Calculated properties

Within DFT (PBEsol), HgZn2Se3 in Immm (at 7.5 GPa) is found to have a lattice constant a of 3.703 Å, a lattice constant b of 5.268 Å, a lattice constant c of 11.31 Å, a density of 8.555 g/cm³, a mean distance to the nearest neighbour of 2.565 Å and a shortest distance from Se to its first shell of neighbours of 2.532 Å.